Computed values

At the harmonic transition-state theory on rev-vdW-DF2 level, the reaction HCHO* → HCO* + H* on Ir(111) precovered with 3.1 acac per nm² (1.61 nm² cell, acac: acetylacetonate) (remark: this method missed its lab check on clean surfaces' barriers; the layer has a lower arrangement that the search missed; the layer rearranges into a higher form than its reference, and a lower one may exist; the search may have missed a lower arrangement of the layer; any barrier to entering the layer is left out; the saddle is mainly another motion than the bond's breaking) shows a log10(reaction probability per collision from the gas) at 300 °C, site blocking by the layer ignored of 0.0.
At the harmonic transition-state theory on rev-vdW-DF2 level, the decomposition of surface-bound MoO$_2$I$_2$ to surface-bound MoOI$_2$ and O on Mo(110) with 14.3 coadsorbed Al atoms per nm² (1.12 nm² cell) (remark: this method missed its lab check on clean surfaces' barriers; may be too fast, as any rise to the separated fragments isn't counted) shows a reactive sticking coefficient at 300 °C (log10) of 0.0.
At the harmonic transition-state theory on rev-vdW-DF2 level, the reaction Ru(dmbd)(CO)3* → Ru(CH3C(CH2)C(CH2)CH2)(CO)3* + H* on Al-terminated RuAl(100) precovered with 1.2 dmbd per nm² (1.61 nm² cell, dmbd: 2,3-dimethylbutadiene) (remark: this method missed its lab check on clean surfaces' barriers; the barrier may be far too high, as the path may not begin at the reactant's lowest pose; any barrier to entering the layer is left out; may be too fast, as any rise to the separated fragments isn't counted) shows a log10(reaction probability per collision from the gas) at 300 °C, site blocking by the layer ignored of -7.5.
At the harmonic transition-state theory on r2SCAN+rVV10//rev-vdW-DF2 level, the reaction SiHCl3* → SiHCl2* + Cl* on Co/Si-terminated CoSi(100) precovered with 3.4 CH2CHCH2 per nm² (1.17 nm² cell) (remark: the same calculation in rev-vdW-DF2 missed its lab check on clean surfaces' barriers; the barrier may be too high, as the path starts above the reactants' lowest state; the layer rearranges into a higher form than its reference, and a lower one may exist; the barrier may be too low, as DFT didn't follow the whole path; the slab's lower magnetic state isn't used) shows a log10(reaction probability per collision from the gas) at 300 °C, site blocking by the layer ignored of -1.9.